Computed values

PBEsol predicts that BiRuV2O6 [R3] (remark: not the ground state) has a ρ_calc of 7.724 g/cm^3, an average nearest-neighbor distance of 1.984 angstrom, a unit cell dimension a of 5.366 angstrom, a c-axis length of 13.14 angstrom and an average distance from the V site to its first coordination shell of 1.964 angstrom.
PBE+D3(BJ) predicts that WV2ReS8 [P-6m2] has a near-Fermi-level density of states (DOS, window half-width ≈ 0.4 eV) of 0.500 states/eV per atom, a near-E_F spin polarization of -6.07 % and a maximum spin magnetic moment on a single atom of 0.474 μ_B.
PBEsol predicts that MnCoF4 [Cmmm] (under uniaxial strain of -0.8% in the [100] direction) has an electronic DOS g(E_F) of 0.372 states/eV per atom, a near-E_F spin polarization of 100 %, a maximum spin magnetic moment on a single atom of 4.478 μ_B, an E_strained − E_unstrained of 0.531 meV atom⁻¹ and an applied uniaxial stress (σ > 0 for tension) of -1.109 GPa.
r2SCAN predicts that AuAg2Sb [P3m1] has a calculated bandgap energy of 0.00 eV.